First-principles data

r2SCAN gives V4GeSiN2 (space group P-6m2) a lattice constant a of 2.954 Å, a lattice constant c of 11.97 Å, a density of 6.103 g/cm³, a mean distance to the nearest neighbour of 2.147 Å and a shortest distance between two atoms of 1.994 Å.
MACE-MPA-0 (machine-learned potential) predicts that BaPd2Ga (space group P63/mmc) has a formation energy of -0.66 eV per atom.
HSE06 gives a (110)-oriented surface of antifluorite dimagnesium germanide (space group Fm-3m) (6.7-Å-thick slab) a calculated band gap of 0.19 eV. Experimentally, bulk Mg2Ge (Fm-3m) has a band gap of 0.55 eV (polycrystal, thermal gap, extrapolated to 0 K).
r2SCAN+SOC gives a (010)-oriented surface of monoclinic Te3Ti2 (space group C2/m) (3.7-Å-thick slab) an electron affinity of 4.62 eV.
r2SCAN predicts that substitutional Li on the Ga site (Li_Ga) (site 4 of 4) in triclinic Al3Ga7 (space group P-1) (site fraction 1/28) (remark: doubtful: the cells may differ in a second way, such as a distortion that only some of them made, so their differences needn't come from the stated change) has a density of states within about 0.4 eV of the Fermi level of 0.338 states/eV per atom.
BEEF-vdW predicts that a (10-10)-oriented surface of hexagonal Ag5Pt (space group P-62m) (4.3-Å-thick slab) (remark: doubtful: it includes the strain energy of another functional's geometry) has a surface energy of 0.85 J/m².
HISS gives the (101) surface of Nb4WSi3 (space group I4/mcm) (4.5 Å film) (remark: doubtful: it includes the strain energy of another functional's geometry) a surface energy of 2.54 J/m².
HSE06 gives a (110)-oriented surface of tetragonal CoGaTi2 (space group P4/mmm) (5.9-Å-thick slab) a calculated band gap of 0.00 eV.
HSE03 predicts that a (010)-oriented surface of monoclinic BGa4NP4 (space group Cm) (7.2-Å-thick slab) has an ionization energy of 5.55 eV.
r2SCAN gives the (100) surface of Ga5NP4 (space group Imm2) (7.4 Å film) a mean distance to the nearest neighbour of 2.163 Å, a distance between the film's outermost nuclei of 6.218 Å and a shortest distance between two atoms of 1.867 Å.
PBEsol predicts that Bi substituting for Ru in KScRu2O6 (space group Imm2) (1 in 6) (remark: doubtful) has a substitution energy of 0.39 eV.
r2SCAN predicts that Mg4Pt2Ag (space group R-3m) has a lattice constant a of 4.510 Å and a lattice constant c of 21.45 Å.